Computed values

amorphous InGaZnO4 with a low mass density of 5.53 g cm⁻³, O atom (bonded to 1 Ga and 2 Zn; 2.73 Å from the defect) at interstitial H (charge -1; as H on metal; nearest metals Zn at 1.7 Å, Zn at 1.7 Å, Ga at 3.3 Å, Zn at 3.5 Å and In at 3.7 Å) by r2SCAN (remark: such values missed their lab check; a learned potential made the glass; usually not the lowest form at this charge) → ¹⁷O quadrupolar coupling constant C_Q 5.75 MHz, EFG asymmetry parameter η 0.56